Q: What does r2SCAN give for an unsupported 0.68-nm-thick nanosheet with (100) faces, made of cubic HfN in No. 225 (3 atomic layers, 300 K, current along [001]) (remark: not checked against measurements)?
A: The ballistic conductance divided by width (Gb/W) is 7.39 G₀/nm, the area-normalized ballistic conductance is 0.847 ×10¹⁵ S/m², the ballistic conductance per unit area relative to bulk is 0.791 and the conductivity ratio σ/σ_bulk assuming equal, constant relaxation times is 0.671.